Simulation summary

transition-state theory on HSE06-D3(BJ)//r2SCAN+rVV10 with a CCSD(T) cluster correction gives the etch step (*Si)GeH2F + H2O(g) → *SiH + GeH2F(OH)(g) (H2O breaking the last Ge-Si back bond) on (111) surface of silicon with every outermost atom terminated by a single hydrogen atom (1.15 nm² cell) (remark: r2SCAN+rVV10 missed its lab check on barriers) a log10 of the elementary-step rate per free surface site in s⁻¹ from the gas at p = 1 Torr and T = 25 °C of -25.5, a log10 of the elementary-step rate per free surface site in s⁻¹ from the gas at p = 1 Torr and T = 250 °C of -13.6, a log10 of the elementary-step rate per free surface site in s⁻¹ from the gas at p = 1 Torr and T = 600 °C of -7.1, a log10(k/s⁻¹) for barrier crossing from the adsorbed state at 25 °C of -19.5 and a log10(k/s⁻¹) for barrier crossing from the adsorbed state at 250 °C of -6.3. transition-state theory on HSE06-D3(BJ)//r2SCAN+rVV10 with a CCSD(T) cluster correction gives the etch step (*O)2GeF2 + HCl(g) → (*O)GeClF2 + *OH (HCl breaking the Ge-O back bond; once the site has reacted with 1 HF; Ge in place of the reacting Si atom) on α-cristobalite SiO2(101) with 4.9 single silanols per nm² (1.63 nm² cell) (remark: r2SCAN+rVV10 missed its lab check on barriers) a log10 of the elementary-step rate per free surface site in s⁻¹ from the gas at p = 1 Torr and T = 25 °C of -13.1, a log10 of the elementary-step rate per free surface site in s⁻¹ from the gas at p = 1 Torr and T = 250 °C of -6.5, a log10 of the elementary-step rate per free surface site in s⁻¹ from the gas at p = 1 Torr and T = 600 °C of -2.9, a log10(k/s⁻¹) for barrier crossing from the adsorbed state at 25 °C of -8.6, a log10(k/s⁻¹) for barrier crossing from the adsorbed state at 250 °C of 0.3 and a log10(k/s⁻¹) for barrier crossing from the adsorbed state at 600 °C of 5.0.